Simulation summary

Within r²SCAN on HSE06 geometries, the B<sub>Si</sub>–N<sub>Si</sub> complex in Si (silicon) (charge -1, spin 1/2, about C3v symmetry, nucleus: Si with 4 Si at 2.36 to 2.38 Å, 3.78 Å from the atom with the most spin, mean of 6 alike) (remark: sensitive to the k-mesh; the isotropic part lacks core polarization) is found to have an isotropic hyperfine constant a(²⁹Si) of -11.7 MHz and an axial spin-dipolar term b of the ²⁹Si A-tensor (A∥ = a<sub>iso</sub> + 2b) of -1.17 MHz.